First-principles data

| Formula | Case | Method | Remark | Classical (Franck-Condon) emission energy for radiative hole capture at charge 0 [eV] | Vertical photoionization energy for hole emission from charge state +1 [eV] |
|---|---|---|---|---|---|
| monoclinic hafnia | Se_O defect, 3-fold Hf-coordinated O site, mean distance 2.08 Å, total magnetic moment 1 μB for q = +1 and 0 μB for q = 0 | DD-r²SCAN | it has rearranged away from the named sites; one charge is never the lowest (negative U); the host also self-traps holes; such values missed their lab check | 1.34 | 3.68 |